DFT results

Within RPBE, a Co adatom on Ti(0001) (unreacted on the surface) (remark: the same calculation in r2SCAN+rVV10 missed its lab check; the slab's magnetism may be an artefact) is found to have an energy required to remove the adatom from the surface to vacuum as a free atom of 4.33 eV.

Within rev-vdW-DF2, a single Mg adatom on monolayer WSe2 (unreacted with the surface) (remark: the same calculation in r2SCAN+rVV10 missed its lab check) is found to have an energy required to remove the adatom from the surface to vacuum as a free atom of 0.26 eV.

Within RPBE, an adsorbed In monomer on TiN(111) precovered with one monolayer of O in the positions of the next N atoms (unreacted on the surface) (remark: the same calculation in r2SCAN+rVV10 missed its lab check; an idealized termination) is found to have an energy required to remove the adatom from the surface to vacuum as a free atom of 2.19 eV.

Within r2SCAN+rVV10, an individual iridium adatom on the surface of monolayer 1T-HfS2 (surface reaction allowed) (remark: this method missed its lab check; it reacts with the surface, and a lower structure may well be missing) is found to have an energy required to remove the adatom from the surface to vacuum as a free atom of 4.86 eV.

Within DFT-PBEsol, a single Sb adatom on α-cristobalite SiO2(101) with 4.9 single silanols per nm² (unreacted on the surface) (remark: the same calculation in r2SCAN+rVV10 missed its lab check) is found to have an energy required to remove the adatom from the surface to vacuum as a free atom of 0.04 eV.

Within DFT-PBEsol, a single Ni adatom on Si(111), with one H on each top Si atom (including any reaction with the surface) (remark: the same calculation in r2SCAN+rVV10 missed its lab check; an atom lies within the surface; it reacts with the surface, and a lower structure may well be missing) is found to have an energy required to remove the adatom from the surface to vacuum as a free atom of 4.91 eV.

a single Ru adatom on chlorinated monoclinic HfO2(-111), with 2.3 terminal Cl and 6.9 bridging Cl per nm² (surface reaction allowed) was studied in rev-vdW-DF2 (remark: the same calculation in r2SCAN+rVV10 missed its lab check; may include a change of the surface itself; it reacts with the surface, and a lower structure may well be missing), where its energy required to remove the adatom from the surface to vacuum as a free atom equals 4.13 eV.

a single Cu adatom on fluorinated α-Al2O3(0001), with 15.3 bridging F per nm² (unreacted with the surface) was studied in DFT-PBEsol (remark: the same calculation in r2SCAN+rVV10 missed its lab check), where its energy required to remove the adatom from the surface to vacuum as a free atom equals 0.02 eV.

Ru/IrO2(110) (single adatom, bare surface) (unreacted on the surface) was studied in r2SCAN+rVV10 (remark: this method missed its lab check; may include a change of the surface itself; the thin slab distorts), where its energy required to remove the adatom from the surface to vacuum as a free atom equals 4.30 eV.

Within rev-vdW-DF2, Co/InP(110) (single adatom, bare surface) (surface reaction allowed) (remark: the same calculation in r2SCAN+rVV10 missed its lab check; an atom lies within the surface; it reacts with the surface, and a lower structure may well be missing) is found to have an energy required to remove the adatom from the surface to vacuum as a free atom of 3.30 eV.

Within rev-vdW-DF2, one Ru adatom on unpassivated Ge(100) with buckled Ge–Ge dimers in a p(2×2) arrangement (surface reaction allowed) (remark: the same calculation in r2SCAN+rVV10 missed its lab check; an atom lies within the surface; it reacts with the surface, and a lower structure may well be missing) is found to have an energy required to remove the adatom from the surface to vacuum as a free atom of 4.86 eV.

Co/β-Mo2N(001) (single adatom, clean surface) (unreacted on the surface) was studied in r2SCAN+rVV10 (remark: this method missed its lab check; the slab's magnetism may be an artefact), where its energy required to remove the adatom from the surface to vacuum as a free atom equals 3.76 eV.

a single Ir adatom on β-Si3N4(0001) with 6.0 Si-H and 6.0 NH per nm² (including any reaction with the surface) was studied in r2SCAN+rVV10 (remark: this method missed its lab check; it reacts with the surface, and a lower structure may well be missing), where its energy required to remove the adatom from the surface to vacuum as a free atom equals 4.08 eV.

a lone Pd adatom on the bare (001) facet of tetragonal W2N (isotypic with β-Mo2N) (unreacted on the surface) was studied in DFT-PBEsol (remark: the same calculation in r2SCAN+rVV10 missed its lab check; the surface is metastable, as it has a lower form), where its energy required to remove the adatom from the surface to vacuum as a free atom equals 4.84 eV.

a single Al adatom on the Al(111) surface (unreacted on the surface) was studied in r2SCAN+rVV10 (remark: this method missed its lab check), where its energy required to remove the adatom from the surface to vacuum as a free atom equals 2.87 eV.

Within r2SCAN+rVV10, Rh/ZrN(100) (single adatom, bare surface) (unreacted on the surface) (remark: this method missed its lab check) is found to have an energy required to remove the adatom from the surface to vacuum as a free atom of 4.56 eV.

Within DFT-PBEsol, one Bi atom adsorbed on the Ta-terminated side of a clean θ-TaN(0001) slab (unreacted on the surface) (remark: the same calculation in r2SCAN+rVV10 missed its lab check) is found to have an energy required to remove the adatom from the surface to vacuum as a free atom of 4.96 eV.

Within rev-vdW-DF2, a single Cu adatom on a free monolayer of MoS2, with one top S in 16 missing (unreacted with the surface) (remark: the same calculation in r2SCAN+rVV10 missed its lab check) is found to have an energy required to remove the adatom from the surface to vacuum as a free atom of 2.89 eV.

Within HSE06+D3(BJ)//r2SCAN+rVV10, a single adatom of Ti on a one-layer-thick WS2 sheet (unreacted on the surface) (remark: the same calculation in r2SCAN+rVV10 missed its lab check) is found to have an energy required to remove the adatom from the surface to vacuum as a free atom of 1.84 eV.

Within HSE06+D3(BJ)//r2SCAN+rVV10, a single Mo adatom on bare rutile TiO2(110) (unreacted on the surface) (remark: the same calculation in r2SCAN+rVV10 missed its lab check; the program warned about an electronic state; depends on the slab's thickness) is found to have an energy required to remove the adatom from the surface to vacuum as a free atom of 2.23 eV.

Within DFT-PBEsol, an adsorbed Au monomer on Ru(0001) with a complete H adlayer occupying the threefold fcc sites (unreacted on the surface) (remark: the same calculation in r2SCAN+rVV10 missed its lab check; rests on an intact structure that is metastable against reacting with the surface) is found to have an energy required to remove the adatom from the surface to vacuum as a free atom of 2.27 eV.

a single Ru adatom on monolayer h-BN (unreacted with the surface) was studied in r2SCAN+rVV10 (remark: this method missed its lab check), where its energy required to remove the adatom from the surface to vacuum as a free atom equals 0.89 eV.

Within DFT-PBEsol, a single Ti adatom on 4H-SiC(0001), with one H on each top Si atom (surface reaction allowed) (remark: the same calculation in r2SCAN+rVV10 missed its lab check; it reacts with the surface, and a lower structure may well be missing) is found to have an energy required to remove the adatom from the surface to vacuum as a free atom of 2.46 eV.

a single Ni adatom on bare NiSi(010), in the setting Pnma, whose b is the shortest axis (including any reaction with the surface) was studied in r2SCAN+rVV10 (remark: this method missed its lab check; may include a change of the surface itself; it reacts with the surface, and a lower structure may well be missing; the thin slab distorts; the surface is metastable, as it has a lower form), where its energy required to remove the adatom from the surface to vacuum as a free atom equals 5.39 eV.

Ta/GaN(10-10) (single adatom, bare surface) (unreacted on the surface) was studied in DFT-PBEsol (remark: the same calculation in r2SCAN+rVV10 missed its lab check), where its energy required to remove the adatom from the surface to vacuum as a free atom equals 6.54 eV.

a Mo adatom on Cu(111) (unreacted on the surface) was studied in r2SCAN+rVV10 (remark: this method missed its lab check), where its energy required to remove the adatom from the surface to vacuum as a free atom equals 2.54 eV.

an individual cobalt adatom on the surface of monolayer 1T-SnS2 (surface reaction allowed) was studied in rev-vdW-DF2 (remark: the same calculation in r2SCAN+rVV10 missed its lab check; it reacts with the surface, and a lower structure may well be missing), where its energy required to remove the adatom from the surface to vacuum as a free atom equals 4.51 eV.

Within DFT-PBEsol, a Sn adatom on W(110) (unreacted on the surface) (remark: the same calculation in r2SCAN+rVV10 missed its lab check; the program warned about an electronic state) is found to have an energy required to remove the adatom from the surface to vacuum as a free atom of 4.73 eV.

Within r2SCAN+rVV10, a Co adatom on Mo(110) (unreacted on the surface) (remark: this method missed its lab check) is found to have an energy required to remove the adatom from the surface to vacuum as a free atom of 4.23 eV.

Within DFT-PBEsol, Ni/GaAs(110) (single adatom, bare surface) (surface reaction allowed) (remark: the same calculation in r2SCAN+rVV10 missed its lab check; an atom lies within the surface; it reacts with the surface, and a lower structure may well be missing) is found to have an energy required to remove the adatom from the surface to vacuum as a free atom of 4.61 eV.

Within RPBE, a single Ag adatom on the Ag(111) surface (unreacted on the surface) (remark: the same calculation in r2SCAN+rVV10 missed its lab check) is found to have an energy required to remove the adatom from the surface to vacuum as a free atom of 1.54 eV.

a single Ir adatom on bare C54-TiSi2(001) (surface reaction allowed) was studied in r2SCAN+rVV10 (remark: this method missed its lab check; may include a change of the surface itself; it reacts with the surface, and a lower structure may well be missing; the thin slab distorts; the surface is metastable, as it has a lower form), where its energy required to remove the adatom from the surface to vacuum as a free atom equals 8.73 eV.